Calculated properties

We ran HSE06@PBE on orthorhombic Sn₃ZnO₄ (Pmm2, #25) (-2.25% biaxial strain in the (001) plane, other dimensions held) and found that its calculated band-gap energy is 0.57 eV.